Calculated properties

Formula, Space group, System, Theory, Remark, Result
Ag, #225, "Ge_Ag, 1/27 substitution", HSE, doubtful, "near-Fermi-level density of states (DOS, window half-width ≈ 0.4 eV) 0.240 states/eV per atom"
PtCuZn3Sn2, #194, -, DFT-LDA, -, "near-Fermi-level density of states (DOS, window half-width ≈ 0.4 eV) 0.263 states/eV per atom"
Nb3GaC2, #194, "Pb_Ga, 1/8 substitution", BEEF-vdW, -, "near-Fermi-level density of states (DOS, window half-width ≈ 0.4 eV) 0.340 states/eV per atom"
Nb5W2Mo5, #12, "Ta_Nb (next to 6 Mo, 6 Nb and 2 W), 1/15 substitution", r2SCAN+SOC, -, "near-Fermi-level density of states (DOS, window half-width ≈ 0.4 eV) 0.585 states/eV per atom"
Sn4SbP2, #166, "Al_Sn (6-fold site), 1/16 substitution", TASK, -, "near-Fermi-level density of states (DOS, window half-width ≈ 0.4 eV) 0.289 states/eV per atom"
CeIrIn5, #123, -, HSE, -, "near-Fermi-level density of states (DOS, window half-width ≈ 0.4 eV) 0.292 states/eV per atom; spin polarization P close to the Fermi level -4.17 %; largest on-site spin moment 0.969 μB"
Ti6CoNi2Pd3, #65, -, WC, -, "near-Fermi-level density of states (DOS, window half-width ≈ 0.4 eV) 1.231 states/eV per atom"
Co8N, #225, "O_N, 1/4 substitution", r²SCAN, -, "near-Fermi-level density of states (DOS, window half-width ≈ 0.4 eV) 0.792 states/eV per atom; spin polarization P close to the Fermi level -66.80 %; total spin moment per cell 55.09 μB; largest on-site spin moment 2.058 μB"
Sr2ScPt4Zn3, #115, -, GGA-PBEsol, -, "near-Fermi-level density of states (DOS, window half-width ≈ 0.4 eV) 0.434 states/eV per atom"
Mn9SiGe2, #164, -, r²SCAN, -, "near-Fermi-level density of states (DOS, window half-width ≈ 0.4 eV) 0.744 states/eV per atom; spin polarization P close to the Fermi level -32.64 %; polycrystalline shear modulus in the Voigt-Reuss-Hill approximation 82.27 GPa; Young's modulus (Voigt–Reuss–Hill average) 198.7 GPa; largest on-site spin moment 3.208 μB; mixing energy relative to Mn3Ge and Mn3Si in the Pm-3m structure 4.752 meV atom⁻¹"
YPd4Ga8, #12, -, HSE12s, -, "near-Fermi-level density of states (DOS, window half-width ≈ 0.4 eV) 0.260 states/eV per atom"
CrPt2, Fmmm, -, r2SCAN+rVV10, -, "near-Fermi-level density of states (DOS, window half-width ≈ 0.4 eV) 0.644 states/eV per atom; largest on-site spin moment 2.903 μB"
SrAg2GaSn, I4mm, -, HSE, -, "near-Fermi-level density of states (DOS, window half-width ≈ 0.4 eV) 0.365 states/eV per atom"
Ba2RhAgN, #123, -, GAM, -, "near-Fermi-level density of states (DOS, window half-width ≈ 0.4 eV) 0.455 states/eV per atom"
Ti2NbTa2C5, #166, "W_Ti, 1/8 substitution", GGA-PBEsol, -, "near-Fermi-level density of states (DOS, window half-width ≈ 0.4 eV) 0.311 states/eV per atom"
Li9MgCo2O3, #164, -, vdW-DF2, -, "near-Fermi-level density of states (DOS, window half-width ≈ 0.4 eV) 0.501 states/eV per atom; spin polarization P close to the Fermi level -89.73 %; largest on-site spin moment 1.660 μB"
Ti2AlN MAX phase, -, "Pt_Al, 5.56% Pt-doped", r2SCAN+SOC, -, "near-Fermi-level density of states (DOS, window half-width ≈ 0.4 eV) 0.435 states/eV per atom"
Zr6IrTe2, #157, "Hf_Zr (14-fold site), 1/18 substitution", HSE, -, "near-Fermi-level density of states (DOS, window half-width ≈ 0.4 eV) 0.486 states/eV per atom"
Sc2Pd5Au5, #12, "Zn_Au (next to 4 Au, 6 Pd and 2 Sc), 1/15 substitution", r2SCAN+SOC, -, "near-Fermi-level density of states (DOS, window half-width ≈ 0.4 eV) 0.309 states/eV per atom"
HfIrCoIn, #216, -, HSE, -, "near-Fermi-level density of states (DOS, window half-width ≈ 0.4 eV) 0.270 states/eV per atom; spin polarization P close to the Fermi level 61.15 %; largest on-site spin moment 1.668 μB"
In3GaN2As2, #38, "neutral V_As, 32 atoms/cell", GGA-PBEsol, -, "near-Fermi-level density of states (DOS, window half-width ≈ 0.4 eV) 0.164 states/eV per atom"
Fe5Ge, P-3m1, "neutral Fe vacancy (next to 11 Fe and 3 Ge), 36-atom cell", SOGGA, -, "near-Fermi-level density of states (DOS, window half-width ≈ 0.4 eV) 0.836 states/eV per atom; spin polarization P close to the Fermi level -22.09 %; total spin moment per cell 65.58 μB; largest on-site spin moment 2.549 μB"
Fe3Co3Pt2Ni2, #6, "Cu_Pt (14-fold site), 1/6 substitution", HSE, "doubtful: the cells may be in different spin or electronic states, so their differences needn't come from the stated change", "near-Fermi-level density of states (DOS, window half-width ≈ 0.4 eV) 0.302 states/eV per atom; spin polarization P close to the Fermi level -34.28 %; total spin moment per cell 52.87 μB; largest on-site spin moment 3.327 μB"
Ca3Mg7Ag4, C2/m, "neutral Mg vacancy (site 3 of 4), 42-atom cell", r2SCAN+SOC, -, "near-Fermi-level density of states (DOS, window half-width ≈ 0.4 eV) 0.491 states/eV per atom"
La6ZrO12, #148, "neutral V_O (next to 1 Zr), 38 atoms/cell", GGA-PBEsol, -, "near-Fermi-level density of states (DOS, window half-width ≈ 0.4 eV) 0.860 states/eV per atom"
Ca2Pt7CuP3, I-4m2, -, GGA-PBEsol, -, "near-Fermi-level density of states (DOS, window half-width ≈ 0.4 eV) 0.440 states/eV per atom"
Zr2V3Pt, P63/mmc, -, BEEF-vdW, -, "near-Fermi-level density of states (DOS, window half-width ≈ 0.4 eV) 1.075 states/eV per atom"
FeCo2PtN, #123, "neutral Fe_Pt, 30 atoms/cell", r²SCAN, -, "near-Fermi-level density of states (DOS, window half-width ≈ 0.4 eV) 0.551 states/eV per atom; spin polarization P close to the Fermi level -66.36 %; total spin moment per cell 41.84 μB; largest on-site spin moment 3.178 μB"
Ti2V2Cu, #69, -, HSE, -, "near-Fermi-level density of states (DOS, window half-width ≈ 0.4 eV) 0.837 states/eV per atom"
TiPd14Sn, #123, -, r2SCAN+D3(BJ)-ATM, -, "near-Fermi-level density of states (DOS, window half-width ≈ 0.4 eV) 0.923 states/eV per atom"
Sr2Zn4AlGe3, #115, -, HISS, -, "near-Fermi-level density of states (DOS, window half-width ≈ 0.4 eV) 0.181 states/eV per atom"
SrAu2ZnSn, #119, -, r2SCAN+rVV10, -, "near-Fermi-level density of states (DOS, window half-width ≈ 0.4 eV) 0.427 states/eV per atom"